crystal; space group; system; method; remark; result; experimental value
Ca2AlVO6; Fm-3m; -; PBEsol; -; "Hill shear modulus 114.0 GPa; Young's modulus E in the Hill approximation 285.5 GPa; elastic tensor component C11 327.7 GPa; elastic tensor component C12 124.6 GPa; elastic tensor component C44 123.1 GPa"; -
SrCa₂TeSe₂; Cm, No. 8; -; optB86b-vdW; doubtful: it includes the strain energy of another functional's geometry; formation enthalpy -1.97 eV per atom; -
rock-salt BaO; Fm-3m, No. 225; -1.2% biaxial strain in the (001) plane; r2SCAN+D4; -; V/N 20.8 Å³/atom; -
SrLaO₄; Cm, No. 8; +0.75% biaxial strain in the (100) plane; PBEsol; without LO-TO splitting; highest optical phonon frequency at Γ 1021 1/cm; -
Al₄AsSb₃; P-4m2, No. 115; -; LDA; -; theoretical lowest direct band-gap energy E_dir 0.911 eV; -
In₄AsBi₃; P-43m, No. 215; -; PBEsol; -; lowest zone-centre optic mode frequency (negative when imaginary) 23.21 1/cm; -
YInGe₂O₇; C2, No. 5; +1% biaxial strain in the (001) plane; PET-OMAD-S (machine-learned potential); -; V/N 13.5 Å³/atom; -
HfZr₂TiO₈; I-42m, No. 121; -1% biaxial strain in the (001) plane; HSEsol; -; theoretical energy gap 5.27 eV; -
Y2NS; P63/mmc; -; r²SCAN; -; electrical resistivity at 300 K 39.9 μΩ cm; -
MgZn₃Se₄; P-43m, No. 215; -; LDA; -; "elastic tensor component C44 35.04 GPa; VRH Poisson's ratio 0.328; longitudinal wave velocity of the polycrystalline aggregate 4.478 km/s; polycrystalline transverse sound velocity 2.267 km/s; θD from elastic constants 268.1 K"; -
TiPdPb; F-43m, No. 216; on the lattice of TiPdSn; HSE06; -; theoretical energy gap 0.63 eV; -
Zr₈In; I4/mmm, No. 139; -; r²SCAN; -; lowest zone-centre optic mode frequency (negative when imaginary) 80.58 1/cm; -
MgAlB4; P6/mmm; 1 + 1 superlattice; optB88-vdW; -; theoretical energy gap 0.00 eV; MgAlB4 (phase not stated): band gap 0 eV (a metal, no gap)
In₅P₂As₃; I-4m2, No. 119; -; MACE-MPA-0 (machine-learned potential); -; K0 59 GPa; -
Ti₂SnS₃Se₃; P3m1, No. 156; -; r2SCAN+D3(BJ); -; formation enthalpy -1.11 eV per atom; -
Mo₄S₅Se₃; Pm, No. 6; -; rVV10; -; V/N 19.9 Å³/atom; -